Crystal & Space group & Functional & Result \\
\hline
monoclinic Na2V3F8 & C2/m & r2SCAN+U & energy above hull 33 meV/atom; density 3.32 g/cm³ \\
triclinic ZnSnF4 & P1 & DFT-r2SCAN & energy above hull 35 meV/atom; cohesive energy 3.84 eV/atom; density 4.94 g/cm³; formation energy with spin-orbit coupling -2.458 eV/atom \\
orthorhombic TaI2Br2 & Immm & r2SCAN+rVV10 & energy above hull 0.0 meV/atom; cohesive energy 3.65 eV/atom; density 6.06 g/cm³; formation energy with spin-orbit coupling -0.799 eV/atom \\
tetragonal Mg4GeSi & P4/mmm & DFT-r2SCAN & energy above hull 0.0 meV/atom; cohesive energy 2.84 eV/atom; density 2.57 g/cm³ \\